Fr2AgAuCl6 (space group I4/mmm), (100) surface, 3.6 Å film | PET-MAD-S 1.6 (machine-learned potential) | surface energy γ: 0.23 J/m2
Zr3Co3Zn2Hg intermetallic (space group #38) | r2SCAN (remark: doubtful) | VRH shear modulus G: 46.31 GPa | Young's modulus (Voigt–Reuss–Hill average): 124.2 GPa | highest phonon frequency at q = 0 for the cell used in the calculation: 237.7 1/cm | Voigt-Reuss-Hill Poisson ratio ν_VRH: 0.341 | longitudinal wave speed cL in a polycrystal: 4.613 km s⁻¹ | vt (polycrystal): 2.269 km s⁻¹